Computed values

the gas-phase protolysis Ru(NH2)2F3 + NH3 → Ru(NH2)3F2 + HF | ωB97M-V//ωB97X-D3(BJ) (remark: this method missed its lab check on activation energies) | activation enthalpy ΔH‡ at 298 K for the doublet pathway from isolated reactants: 3.9 kJ mol⁻¹
S diffusion along the coincidence interface of Rh(111) with Si-terminated 3C-SiC(111), matched at 4:3 surface cells, rotated by 30°, SiC strained by 0.7% and 0.7% | r²SCAN (remark: this method missed its lab check; an idealized interface) | Q along [$\bar{1}$01] (formation + migration): 1.83 eV | Q along [1$\bar{2}$1] (formation + migration): 1.83 eV | minimum activation energy over directions, referenced to bulk diffusion: -0.34 eV | activation energy in the easiest direction minus the bulk value, plus the segregation energy: -1.07 eV
4H-SiC in P63mc, vanadium (V, which isn't a vacancy) on Si's site next to interstitial F, 4H polytype, charge 0, on the Si site with 4 C at 1.89 to 1.90 Å, atom: C with 3 Si at 1.86 to 1.93 Å, 1 V at 1.97 Å and 1 F at 2.28 Å, 2.0 Å from the defect | HSE06 ΔSCF on r2SCAN geometries (remark: such values missed their lab check) | C 1s core-level shift relative to the same site in the perfect crystal: 0.02 eV | C 1s core-level binding energy shift relative to the average over C sites in the perfect crystal: -0.01 eV
SiH$_2$I + SiCl$_3$I abstraction channel of the gas-phase SiH$_2$I$_2$ + SiCl$_3$ reaction | transition-state theory with Eckart tunneling on CCSD(T)//ωB97X-D3(BJ) (remark: this method's rates of abstraction were about tenfold off measurements; its basis overbinds saddles with such heavy atoms, so the barrier is probably too low) | log10 k at 100 °C (high-pressure limit, k in cm³ molecule⁻¹ s⁻¹): -16.1 | log10 k at 200 °C (high-pressure limit, k in cm³ molecule⁻¹ s⁻¹): -15.7 | log10 k at 300 °C (high-pressure limit, k in cm³ molecule⁻¹ s⁻¹): -15.5 | log10 k at 400 °C (high-pressure limit, k in cm³ molecule⁻¹ s⁻¹): -15.3
fluorinated monoclinic HfO2(-111), with 18.3 F per nm², C atom (bonded to O and 2 C; one of 2 alike) of intact adsorbed hexafluoroacetylacetone (enol), coverage 0.76 per nm² | HSE06 ΔSCF on r2SCAN+rVV10 geometries (remark: not checked against measurements; the surface is metastable, as it has a lower form; a bond of the surface opens) | core-level C 1s binding-energy shift (relative to C bonded to O and 2 C in gaseous Hhfac, a mean over 2 such atoms): 0.04 eV
third intermediate along the aqueous HF etching pathway of GeO, modeled as Ge-O bond cleavage in the Ge(OH)-OGeOH cluster, 3 further explicit waters, etchant at 1 mol/L, associative path; at this point: adduct | B3LYP-D4/C-PCM | Ge(central)–O(leaving) bond length: 2.015 angstrom | Ge–F bond distance (new bond): 1.867 angstrom | ∠(new ligand–central atom–leaving group): 91 degrees
one sulfur atom on free-standing monolayer hexagonal BN with a four-atom pore made by removing one B and its three neighbours, at the transition state for passing through | r2SCAN+rVV10 (remark: bonds of the sheet break open) | highest harmonic normal-mode frequency of the guest with all host atoms fixed: 572 cm^-1 | frozen-sheet ν̃_harm of the 2nd highest guest mode: 472 cm^-1
gaseous YCl3(thf)⁺, doublet, cation of: trichloro(tetrahydrofuran)yttrium | ωB97X-D3(BJ) | shortest distance from the central yttrium atom to a ligand chlorine atom: 2.395 angstrom | longest Y(center)–Cl(ligand) distance: 2.546 angstrom | Y–O interatomic distance: 2.211 angstrom | smallest angle between two Y–Cl bonds at the same Y atom: 62 degrees | maximum Cl–Y–Cl valence angle: 130 degrees | minimum Cl-Y-O angle: 109 degrees
initially bare InP(110), after adsorbing 16.3 Br per nm², 1.47 nm² cell | rev-vdW-DF2//r2SCAN+rVV10 (remark: a lower structure may exist; a rebuilt layer, which a real surface needn't reach; r2SCAN+rVV10 missed its lab check on level shifts) | vacuum-level shift ΔE$_{vac}$ from the unmodified surface, with the slab-interior potential as reference: 1.36 eV
gallium zinc oxide (amorphous, 2 Ga per 1 Zn), O atom (bonded to 2 Ga and 1 Zn at 1.83 to 1.96 Å), defect-free, quenched sample 6 | r2SCAN with semicore states (remark: such values missed their lab check; a learned potential made the glass) | ¹⁷O NMR quadrupolar coupling parameter C_Q: 5.28 MHz
HCOOH* dissociation into HCO* and OH* on Ir(111) with 2.9 preadsorbed PF$_3$ per nm², 1.03 nm² cell | harmonic transition-state theory on optB88-vdW//rev-vdW-DF2 (remark: the same calculation in rev-vdW-DF2 missed its lab check on clean surfaces' barriers) | log10(k$_f$/s⁻¹) at 200 °C: 7.3 | log10(k$_f$/s⁻¹) at 300 °C: 8.1 | log10(k$_f$/s⁻¹) at 400 °C: 8.6 | log₁₀(k_−1/s⁻¹), reverse step, per site with θ = 1 for each reacting adsorbate, T = 300 °C: 9.9
Mo substituting for Ir at the Σ3 (112)[1-10] symmetric tilt grain boundary in CsCl-type IrAl, substituting on the most open Ir site, one solute atom per 0.88 nm² | r²SCAN (remark: not checked against measurements) | impurity segregation energy with respect to a substitutional lattice site in bulk IrAl (negative if bound): 0.15 eV